Computed values

With LAK on r²SCAN geometries, we obtain for a Ga atom (bonded to 5 O; 3.73 Å from the defect) at interstitial H (charge +1; as a hydroxyl; nearest metals Ga at 2.4 Å, Ga at 2.5 Å, Ga at 2.5 Å, Ga at 2.6 Å and Zn at 2.8 Å) in low-density non-crystalline InGaZnO4 (mass density 5.24 g/cm³) (remark: such values missed their lab check; a learned potential made the glass) a C_Q (e²qQ/h) of ⁷¹Ga of -21.1 MHz.